Calculated properties

| compound | symmetry | case | functional | tensile surface stress averaged over directions [N/m] |
|---|---|---|---|---|
| ordered Mg0.2Hg0.4Cd0.4Te(100) | I-4m2 | terminated by MgHg2Cd2Te5 over MgHg2Cd2Te5 | r2SCAN+rVV10 | 0.3 |